{"compound": "Sc₃Zn₃N", "space_group": "Fd3̄m, cubic", "method": "r2SCAN meta-GGA", "L*": 74, "CIELAB a*": 5, "CIELAB yellow-blue coordinate b*": 7, "C* (CIELAB color)": 9}
{"compound": "CaLa₃In₂", "space_group": "Pmma, orthorhombic", "method": "r2SCAN meta-GGA", "electronic DOS at the Fermi energy [per eV per atom]": 0.36}
{"compound": "Ag₂Ga₃Al", "space_group": "C2/m, monoclinic", "method": "r2SCAN meta-GGA", "hyperbolic bandwidth [eV]": 0.00, "interband ε2 averaged over 800–2500 nm": 80}
{"compound": "Cs4P2Se6·4H2O", "space_group": "Pnnm", "method": "r2SCAN meta-GGA", "electron occupation of the 5p subshell per cesium atom": 6.0, "centroid of the occupied Cs 5p PDOS (E_VBM = 0) [eV]": -8.09, "electron occupation of the 1s subshell per hydrogen atom": 0.4, "centroid of the occupied H 1s PDOS (E_VBM = 0) [eV]": -8.21, "electron occupation of the 3p subshell per phosphorus atom": 2.3, "centroid of the occupied P 3p PDOS (E_VBM = 0) [eV]": -4.46}
{"compound": "Mg₅Pt₄Cu", "space_group": "P4/mmm, tetragonal", "method": "r2SCAN meta-GGA", "density of states at the Fermi level with spin-orbit coupling [per eV per atom]": 0.23, "E_coh with spin-orbit coupling [eV atom⁻¹]": 4.01}
{"compound": "YScPdZn", "space_group": "P4mm, tetragonal", "method": "r2SCAN meta-GGA", "volume-normalized absorption cross section of a small nanosphere in water (400–700 nm) [μm²/μm³]": 26, "volume-normalized absorption cross section of a small nanosphere in water (700–1350 nm) [μm²/μm³]": 6.3}
{"compound": "LaMg5Cu2", "space_group": "Immm", "method": "r2SCAN meta-GGA", "second-order elastic constant C11 [GPa]": 61.6, "second-order elastic constant C12 [GPa]": 40.9, "second-order elastic constant C13 [GPa]": 46.4, "second-order elastic constant C22 [GPa]": 87.1, "second-order elastic constant C23 [GPa]": 28.9, "second-order elastic constant C33 [GPa]": 78.9}
{"compound": "MgRu₂O₈", "space_group": "P1, triclinic", "method": "HSE06 hybrid DFT", "size of the largest magnetic moment inside any ruthenium atomic sphere [μB]": 0.79, "size of the largest magnetic moment inside any oxygen atomic sphere [μB]": 0.24}
{"compound": "La₅As₄S", "space_group": "Immm, orthorhombic", "method": "r²SCAN+rVV10", "modulus of rigidity (G) [GPa]": 44.9, "elastic modulus [GPa]": 112, "Poisson's ratio": 0.25, "ρ_calc [g/cc]": 5.96, "bulk modulus [GPa]": 74.6, "universal anisotropy factor AU": 0.96}
{"compound": "Tl₆MnBr₈", "space_group": "Fm3̄m, cubic", "method": "r²SCAN+U+rVV10", "formation energy per atom [eV atom⁻¹]": -0.97}
{"compound": "NbRhCuIn", "space_group": "F-43m", "method": "r2SCAN meta-GGA", "mean Bader charge on niobium atoms [e]": 1.17, "mean Bader charge on rhodium atoms [e]": -1.18, "mean Bader charge on copper atoms [e]": -0.28, "mean Bader charge on indium atoms [e]": 0.28}
{"compound": "Rb₂Au₂UTe₄", "space_group": "C2/m, monoclinic", "method": "HSE06 hybrid DFT", "computed Eg [eV]": 1.35}